DFT results

r²SCAN+rVV10 gives interstitial Pd in ZnTe in F-43m (remark: the spin is unsure; a lower state may be missing) a no. of unpaired electrons for defect charge +1 of 1, a no. of unpaired electrons for defect charge 0 of 0.0 and a local magnetic moment on the Pd atom in charge state +1, within its PAW sphere of 0.30 μ_B. RPBE//rev-vdW-DF2 predicts that O₃(ads) → O₂(ads) + O(ads) on Ir(111) at a CO precoverage of 7.8 nm⁻² (cell cross-section 1.03 nm^2) (remark: not checked against measurements; the layer rearranges into a higher form than its reference, and a lower one may exist; an adsorbed state may be short-lived; it may split as it lands) has a ΔE_rxn (species adsorbed separately) of -1.90 eV. PBEsol on r²SCAN geometries predicts that Pt substituting for W in amorphous W₃₉Si₂₃N₃₈ (mean value over the sites sampled) (remark: not checked against measurements; a learned potential made the glass; only 2 sites gave a value; sites were chosen for an easy hop of the host's atom) has a binding energy with an adjacent tungsten vacancy, positive when binding is favorable of 0.05 eV and a vacancy-mechanism activation energy referenced to W self-diffusion, ΔEm − Eb with Eb positive for attraction of -0.26 eV. LAK on r²SCAN geometries gives an O atom (bonded to 3 In; 2.43 Å from the defect) at interstitial H (charge +1; as a hydroxyl; nearest metals Zn at 2.4 Å, In at 2.7 Å, In at 2.8 Å, In at 3.0 Å and In at 3.5 Å) in amorphous In-Zn oxide (In:Zn = 5:1) (remark: such values missed their lab check; a learned potential made the glass) a NQCC C_Q for ¹⁷O of 2.15 MHz. HSE predicts that the (Mg_Al + Mg_Al) complex in aluminum nitride (charge -1, spin 1/2, about Cs symmetry, nucleus: N with 3 Al at 1.84 to 1.87 Å and 1 Mg at 2.01 Å, 3.23 Å from the atom with the most spin, mean of 2 alike) has a ¹⁴N isotropic hyperfine coupling constant of 2.19 MHz, a dipolar hyperfine coupling T of ¹⁴N (A∥ = A_iso + 2T) of 2.14 MHz, a ¹⁴N quadrupole coupling constant e²qQ/h of -0.46 MHz, an asymmetry parameter of the electric-field-gradient (EFG) tensor of 0.85, a N↑ − N↓ in the atom's Voronoi cell of 0.038 electrons and a Ns↑ − Ns↓ in the atom's PAW sphere of 0.001 electrons. HSE06 ΔSCF on r²SCAN+rVV10 geometries predicts that an F atom (in C5HF6O2; bonded to C; F-C 1.35 Å; one of 3 alike) of reacted hexafluoroacetylacetone (enol) (split into C5HF6O2 (on Hf and O) and H (on O)) on pristine monoclinic HfO₂(001) (adsorbate coverage of 0.95 per nm²) (remark: not checked against measurements; the surface is metastable, as it has a lower form; other products may be lower) has a ΔEB(F 1s) vs. F bonded to C in gas-phase Hhfac, mean of 3 alike atoms of -1.94 eV. rev-vdW-DF2 with spin-orbit coupling predicts that a bilayer of GaSe-type GaInS2 (S-Ga-In-S from the bottom) on GaSe in AbbA CaaC stacking (stacking listed bottom to top, anions in uppercase, layers strained to a common in-plane lattice constant) (remark: not checked against measurements) has an E_VBM relative to the top-surface vacuum level, at k = Γ + 0.14(K − Γ) of -6.150 eV, a proportion of the valence-band-edge state localised in layer 1 from the bottom of 70 %, a proportion of the valence-band-edge state localised in layer 2 from the bottom of 30 %, a conduction band minimum at Γ relative to the top vacuum level of -4.942 eV, a contribution of layer 1 from the bottom to the conduction band minimum of 16 % and a contribution of layer 2 from the bottom to the conduction band minimum of 84 %. B3LYP-D4/C-PCM gives the aqueous cleavage of the Si-N bond of Si(CH3)(NH2)2-NHSiH3 (a cluster model of SiCN) by HF with H3PO4 (3 further explicit waters, etchant at 1 mol/L, its parts already together, associative path) (remark: this method missed its lab check; probably overstates the barrier, as another protonated group would leave first; another of the molecules may react from a side branch more easily; ωB97M-V's Si-N barriers are far below those from measured etch rates) a ΔG(lower → upper point) at T = 25 °C using the barrier-determining pair from ωB97M-V of 43.3 kJ mol⁻¹.